Computed values

Q: What does GFN1-xTB (tight binding) give for a substitutional boron impurity at the carbon site (site 6 of 6) in monoclinic MoSi5C6 (space group Cm, No. 8) (1 in 18)?
A: The electronic density of states near the Fermi level (within about 0.4 eV) is 0.242 states/eV per atom.

Q: What does PBE give for a (10-10)-oriented surface of 3R-CuInO2 (4.8 Å film)?
A: The E_vac − EF is 5.51 eV.

Task: estimate the WC result for rhombohedral Ti4CN3 (space group R-3m, No. 166).
Answer: electronic density of states near the Fermi level (within about 0.4 eV) 0.369 states/eV per atom

Q: What does PBEsol give for K4Mg4SbAs3 (space group I4mm)?
A: The Hill-averaged shear modulus GH is 17.74 GPa, the modulus of elasticity (Hill average) is 43.67 GPa, the Γ-point frequency of the computational cell's topmost phonon branch is 307.8 cm⁻¹, the energy of mixing ΔE_mix (reference states: KMgAs and KMgSb, both in space group P4/nmm) is 8.441 meV atom⁻¹, the Hill-averaged Poisson ratio is 0.231 and the longitudinal sound velocity vl (polycrystalline) is 4.115 km s⁻¹.

Task: estimate the r2SCAN+rVV10 result for monoclinic Ta2W2Mo (space group Cm, No. 8) (remark: doubtful: it includes the strain energy of another functional's geometry).
Answer: E_form -0.08 eV per atom

Q: What does PBEsol give for orthorhombic HfSnO4 (space group Pmma, No. 51)?
A: The electron effective mass m* is 0.80 m₀.

Task: estimate the r²SCAN result for a (11-20)-oriented surface of rhombohedral Pb5S4Te (space group R-3m, No. 166) (8.6 Å film).
Answer: electron affinity (EA) 3.30 eV

Q: What does optB86b-vdW give for CsRb2TaO8 (space group I-42m)?
A: The hole effective mass (harmonic mean over directions) is 4.591 m₀ and the energy of mixing ΔE_mix (reference states: Rb3TaO8 and Cs3TaO8, both in space group I-42m) is 2.614 meV atom⁻¹.

Task: estimate the RPBE result for the (111) surface of Pd (space group Fm-3m) (4.5 Å film).
Answer: electronic density of states near the Fermi level (within about 0.2 eV) 2.368 states/eV per atom

Q: What does PBE+D3(BJ) give for monoclinic ZrTiSeS5 (space group Pm, No. 6)?
A: The mean atomic volume is 19.5 A^3/atom.

Q: What does PET-MAD-S 1.6 (machine-learned potential) give for a (11-20)-oriented surface of hexagonal RuIr (space group P-6m2, No. 187) (8.1 Å film)?
A: The specific surface energy is 3.33 J/m^2.

Task: estimate the PBE result for a neutral Ge vacancy (site 1 of 2) in Ge5SiN8 (space group I-4) (28-atom cell).
Answer: net spin magnetisation per cell 4 μB

Task: estimate the PET-OMat-S (machine-learned potential) result for Ge substituting for In (next to 1 As and 3 Sb) in In2AlAsSb2 (space group P3m1) (under +2% of biaxial strain in the (0001) plane (on the ordered crystal's own axes), 1 in 8).
Answer: substitution energy E_sub 0.51 eV

Q: What does LAK give for a substitutional chlorine impurity at the sulfur site in rhombohedral Pb2SSe (space group R-3m, No. 166) (1 in 7) (remark: doubtful: it includes the strain energy of another functional's geometry)?
A: The substitution energy E_sub is -0.25 eV.

Q: What does PBEsol+D3 give for monoclinic Cd3HgSb4S8Cl4 (space group Pm, No. 6)?
A: The hole effective mass (harmonic mean over directions) is 1.753 m₀.

Task: estimate the LDA result for a (11-20)-oriented surface of rhombohedral BaPtZnGa (space group R3m, No. 160) (4.4 Å film) (remark: doubtful: it includes the strain energy of another functional's geometry).
Answer: specific surface energy 1.12 J/m^2

When ZnO (P63mc) is measured, the electron affinity is 4.4 eV (approximate value).
Q: What does PBEsol+D3(BJ) give for the (100) surface of ZnO (space group P42/mnm) (5.5 Å film)?
A: The electron affinity (EA) is 3.85 eV.

Task: estimate the PBEsol result for NiAl2O4 (space group Fddd).
Answer: cell parameter a 8.068 angstrom, lattice parameter b 8.069 angstrom and c lattice constant 8.069 angstrom

Task: estimate the PET-OMAD-S (machine-learned potential) result for orthorhombic InGa2Al2P5 (space group Imm2, No. 44).
Answer: K0 77 GPa

Task: estimate the PBEsol result for a film, in (110) orientation, of K (about 11 Å thick, with Pb for the outermost K).
Answer: electronic density of states near the Fermi level (within about 0.2 eV) 1.349 states/eV per atom

Q: What does PBE give for a (001)-oriented surface of cubic RhSn (space group P213, No. 198) (5.1 Å film)?
A: The calculated band gap Eg is 0.00 eV.

Q: What does PBEsol give for a substitutional tellurium impurity at the antimony site in hexagonal KMgSb (space group P63mc, No. 186) (1 in 8)?
A: The cell parameter a is 4.799 angstrom, the c lattice constant is 11.77 angstrom, the mean dopant-site bond length (CN = 3) is 2.878 angstrom and the ΔV/V (per-atom volumes) is 0.893 %.

Task: estimate the PBE result for a substitutional gallium impurity at the silicon site (site 6 of 7) in trigonal Ge5Si7 (space group P3m1, No. 156) (1 in 21) (remark: doubtful).
Answer: net spin magnetisation per cell 0.153 μB and largest single-site spin moment (m_max) 0.005 μB

Task: estimate the LDA result for a film, in (111) orientation, of Ag2O (about 8 Å thick).
Answer: ionization potential (IP) 5.41 eV